At the r2SCAN level, CoNi15 [P4/mmm] shows a nearest neighbours (Co–Ni) of 2.46 Å and a nearest neighbours (Ni–Ni) of 2.46 Å. At the r2SCAN+U level, CoGaCr2O6 [R3] shows a nearest neighbours (Ga–O) of 1.91 Å, a nearest neighbours (Co–O) of 1.93 Å and a nearest neighbours (Cr–O) of 1.96 Å. At the r2SCAN+rVV10 level, CsSnI4 [Cmcm] shows a nearest neighbours (Sn–I) of 2.82 Å and a nearest neighbours (Cs–I) of 4.08 Å. According to r2SCAN, Mg2Zn16Ga [R3m] has a nearest neighbours (Zn–Zn) of 2.52 Å, a nearest neighbours (Zn–Ga) of 2.59 Å and a nearest neighbours (Mg–Zn) of 3.05 Å.